Computed values

Formula; Space group; System; Method; Remark; Result
Hf4NiPd7Al4; P-43m; -; MACE-MPA-0 (machine-learned potential); -; lowest optical phonon at the zone centre (negative if imaginary) 22.84 cm⁻¹
NaCd2InSe4; I-42m, no. 121; -; GGA-PBEsol; -; lowest optical phonon at the zone centre (negative if imaginary) 41.97 cm⁻¹
Ba2Zr2S5; P4/mmm; -; DFT-LDA; -; lowest optical phonon at the zone centre (negative if imaginary) 34.40 cm⁻¹
NbCu3; Pm-3m, no. 221; -; r²SCAN; doubtful; lowest optical phonon at the zone centre (negative if imaginary) 105.2 cm⁻¹
Ti2NbAl5; I4/mmm, no. 139; -; GGA-PBEsol; -; lowest optical phonon at the zone centre (negative if imaginary) 155.3 cm⁻¹
La2AlTe; R-3m, no. 166; -; SevenNet-l3i5 (machine-learned potential); doubtful: it relaxed to a cell whose proportions differ from the given one's by over 8%; lowest optical phonon at the zone centre (negative if imaginary) 81.17 cm⁻¹
K2HgSiSe4; I-42m, no. 121; -; MACE-MPA-0+D3(BJ) (machine-learned potential); -; lowest optical phonon at the zone centre (negative if imaginary) 29.90 cm⁻¹
Cd3Pb2Se5; Imm2, no. 44; -; PET-OMAD-S (machine-learned potential); -; lowest optical phonon at the zone centre (negative if imaginary) 15.11 cm⁻¹
HgPbS2; P-4m2, no. 115; -; GGA-PBEsol; -; lowest optical phonon at the zone centre (negative if imaginary) 14.78 cm⁻¹
Mg2ScVO6; R3, no. 146; -; SevenNet-l3i5 (machine-learned potential); -; lowest optical phonon at the zone centre (negative if imaginary) 189.6 cm⁻¹
C4H12F4O2S2Sn2; P-1, no. 2; at p = 6 GPa; r2SCAN+D3(BJ); -; lowest optical phonon at the zone centre (negative if imaginary) 72.87 cm⁻¹
Mn6Zn7; R-3m, no. 166; -; MACE-MPA-0 (machine-learned potential); not the ground state; lowest optical phonon at the zone centre (negative if imaginary) 49.93 cm⁻¹
C2H9N4O4As; Cc; -; SevenNet-0+D3(BJ) (machine-learned potential); -; lowest optical phonon at the zone centre (negative if imaginary) 26.56 cm⁻¹
PdPtSi2; P4mm, no. 99; -; GGA-PBEsol; -; "lowest optical phonon at the zone centre (negative if imaginary) 118.4 cm⁻¹; reflectance at 589 nm 48.20 %; refractive index at 589 nm 3.838; extinction coefficient at 589 nm 2.497; refractive index at 193 nm 1.959; extinction coefficient at 193 nm 2.328"
CoPt3; I4/mmm, no. 139; -; PET-OMat-S (machine-learned potential); -; lowest optical phonon at the zone centre (negative if imaginary) 95.93 cm⁻¹
FeNi2B; Pnma; -; PET-OMat-S (machine-learned potential); -; lowest optical phonon at the zone centre (negative if imaginary) 81.15 cm⁻¹
CsHgInCl6; P312; -; GGA-PBEsol; -; "lowest optical phonon at the zone centre (negative if imaginary) 35.39 cm⁻¹; mean electronic relative permittivity 2.955; long-wavelength refractive index (mean over directions) 1.719"
Hf6TlGaN; F-43m, no. 216; -; PET-OMat-S (machine-learned potential); -; lowest optical phonon at the zone centre (negative if imaginary) 63.15 cm⁻¹
PtNi2Si4; R-3m, no. 166; -; GGA-PBEsol; -; lowest optical phonon at the zone centre (negative if imaginary) 74.46 cm⁻¹
Ga3AlPSb3; R3m, no. 160; -; PET-OMAD-S (machine-learned potential); -; lowest optical phonon at the zone centre (negative if imaginary) 36.52 cm⁻¹
Ir5Sn2; P4/mmm, no. 123; -; MACE-MPA-0 (machine-learned potential); -; lowest optical phonon at the zone centre (negative if imaginary) 54.16 cm⁻¹
Ag3TaS3Te; R3m, no. 160; -; MACE-MPA-0 (machine-learned potential); -; lowest optical phonon at the zone centre (negative if imaginary) 30.11 cm⁻¹
MgW2O6; P-31m, no. 162; -; GGA-PBEsol; -; "lowest optical phonon at the zone centre (negative if imaginary) -341.8 cm⁻¹; reflectance at 589 nm 12.06 %; refractive index at 589 nm 1.927; extinction coefficient at 589 nm 0.444; refractive index at 193 nm 1.871; extinction coefficient at 193 nm 0.521"
W2Mo2CrN5; P3m1, no. 156; -; PET-OMat-S (machine-learned potential); -; lowest optical phonon at the zone centre (negative if imaginary) -44.35 cm⁻¹
RuNi3Al4; P4/mmm, no. 123; -; PET-OMat-S (machine-learned potential); -; lowest optical phonon at the zone centre (negative if imaginary) 156.4 cm⁻¹
Cd2Be2SeTe3; P3m1, no. 156; -; SevenNet-l3i5 (machine-learned potential); -; lowest optical phonon at the zone centre (negative if imaginary) 26.91 cm⁻¹
HfSiC2; P6_3mc, no. 186; -; PET-OMat-S (machine-learned potential); -; lowest optical phonon at the zone centre (negative if imaginary) 41.69 cm⁻¹
Ti4MnAu3; P4/mmm, no. 123; -; MACE-MPA-0 (machine-learned potential); -; lowest optical phonon at the zone centre (negative if imaginary) 37.97 cm⁻¹
RbKCsP; P63mc; -; PET-OMat-S (machine-learned potential); -; lowest optical phonon at the zone centre (negative if imaginary) 25.04 cm⁻¹
Mn3Fe6Ni4Pd2; P-1; -; PET-OMat-S (machine-learned potential); -; lowest optical phonon at the zone centre (negative if imaginary) 67.96 cm⁻¹
Sn4TeS7; P3m1, no. 156; (0001) in-plane biaxial strain of -1.5%; rVV10; -; lowest optical phonon at the zone centre (negative if imaginary) 60.70 cm⁻¹
COTe; R3m; -; PET-OMat-S+D3(BJ) (machine-learned potential); -; lowest optical phonon at the zone centre (negative if imaginary) 109.4 cm⁻¹